{"formula": "adsorbed C2H2 on Rh(111) with preadsorbed C at 4.0 atoms/nm²", "case": "supercell area of 1.01 nm²", "xc": "rev-vdW-DF2", "minimum adsorbate–surface C–Rh distance [Å]": 2.00, "d(C–H) in the adsorbate [Å]": 1.10, "length of the C–C bond in the adsorbed state [Å]": 1.38}
{"formula": "Rh(CH2CHCH2)3 adsorbed on Al/Rh-terminated RhAl(110)", "xc": "rev-vdW-DF2", "minimum adsorbate–surface C–Rh distance [Å]": 2.31, "longest Rh-C bond length in the adsorbate [Å]": 2.52, "longest carbon-carbon bond length in the adsorbate [Å]": 1.46}